First-principles data

Compound; Space group; System; Theory; Remark; Result
gas-phase ion-pair formation e⁻ + HfCp2F → HfCp2⁺ + F⁻ + e⁻; -; -; B2GP-PLYP-D3(BJ)//ωB97X-D3(BJ); not checked against measurements; thermochemical threshold energy at 0 K 8.78 eV
the reaction SiF2I* → SiF2* + I* on Ru/Si-terminated CsCl-type RuSi(110); -; -; optB88-vdW//rev-vdW-DF2; the same calculation in rev-vdW-DF2 missed its lab check; activation barrier from the adsorbed reactant 0.26 eV
gaseous PbMe; -; -; PBE0-D3(BJ); spin-orbit coupling is treated only roughly; "Pb-C distance (centre to ligand) 2.281 Å; intrinsic atomic orbital charge on the central Pb 0.29 e; Bader charge on the central Pb 0.39 e"
alpha-Al2O3; R-3c; N_{i} center, q = -3, defect density 1×10²⁰ cm⁻³, without phonon-carrier scattering; r2SCAN + T-matrix and Boltzmann transport; "this method missed its lab check on dopants that give free carriers; the defect's scattering is probably a little low"; "mean phonon-defect scattering rate (2 THz) 1.0 ns⁻¹; mean phonon-defect scattering rate (3 THz) 6.4 ns⁻¹; mean phonon-defect scattering rate (4 THz) 36 ns⁻¹; mean phonon-defect scattering rate (6 THz) 300 ns⁻¹; mean phonon-defect scattering rate (8 THz) 230 ns⁻¹; mean phonon-defect scattering rate (12 THz) 270 ns⁻¹"
hydrogenated a-SiCN containing 39 atom % H (Si36N22C28H54 supercell); -; reaction Si-C + HBr → Si-Br + H-C of one molecule with one Si-C bond, one site picked for a low-lying TS, d(Si–C) = 1.92 Å, attacked Si bound to 2 N + 2 C, leaving C to 1 H + 3 Si, ∠Si–C–X = 93°, 102°, 146°; PBE0-D3(BJ) on r2SCAN+rVV10 geometries; "not checked against measurements; the glass is a bond-switching model"; energy of the molecule beside the bond before it reacts (relative to the free gas and the empty glass) -0.55 eV
reaction 3 Al(N(CH3)2)3(g) + Sc(N(CH3)2)3(g) → Al3Sc(s) + 12 CH3NCH2(g) + 6 H2(g); -; -; rev-vdW-DF2; this method missed its lab check, putting depositions too far uphill; "electronic reaction energy 15.67 eV; reaction free energy with each gas at 1 bar (200 °C) 3.79 eV; reaction free energy with each gas at 1 bar (300 °C) 1.74 eV; reaction free energy with each gas at 1 bar (400 °C) -0.32 eV"
gaseous RuEt(CO)2; -; name: dicarbonyl(ethyl)ruthenium; binary-encounter-Bethe (BEB) theory on Hartree-Fock orbitals with an ωB97M-V threshold; "not checked against measurements; Hartree-Fock's electronic state may differ from DFT's"; "total electron-impact ionization cross section at 10 eV 0.208 Å²; total electron-impact ionization cross section at 12 eV 0.964 Å²; total electron-impact ionization cross section at 15 eV 2.31 Å²; total electron-impact ionization cross section at 20 eV 5.17 Å²; total electron-impact ionization cross section at 30 eV 10.1 Å²; total electron-impact ionization cross section at 50 eV 14.5 Å²"
gaseous Mn(MeCp)(CO)3; -; name: tricarbonyl(methylcyclopentadienyl)manganese; B2GP-PLYP-D3(BJ)//ωB97X-D3(BJ); "not checked against measurements; the double hybrid and the other functionals disagree; spin-contaminated; a structure keeps a stray imaginary mode; the ion is at best metastable"; anion vertical detachment energy -0.11 eV
Ge(111), with one F on each top Ge atom; -; etch step (*Ge)3GeF + HF(g) → (*Ge)2GeF2 + *GeH (HF breaking the Ge-Ge back bond), 1.25 nm² cell; RPBE//r2SCAN+rVV10; "r2SCAN+rVV10 missed its lab check on barriers; a structure isn't fully relaxed"; transition-state energy (relative to the separated reactants) 2.04 eV
In-Ga-Zn oxide (amorphous, 1:1:2 metal atomic ratio); -; O atom (bonded to 1 In and 3 Zn at 1.97 to 2.14 Å), no defects, quench #6; LAK on r2SCAN geometries; "such values missed their lab check; a learned potential made the glass; the sign means little, as η is near 1"; quadrupole coupling C_Q of ¹⁷O 1.37 MHz
gas-phase reaction MoCpEt(CO)3 → MoCp(CO)3 + Et; -; -; ωB97M-V//PBE0-D3(BJ); -; "bond dissociation enthalpy at 298 K 175.1 kJ/mol; Gibbs energy of reaction at 298 K and 1 bar 114 kJ/mol; Gibbs energy of reaction at 500 K and 1 bar 72 kJ/mol; Gibbs energy of reaction at 700 K and 1 bar 31 kJ/mol"
ZrSiO4; I4_1/amd; C_{i} diffusion, path: the lowest for long-range travel along one line, charge +4; GGA-PBEsol; not checked against measurements; migration barrier 1.94 eV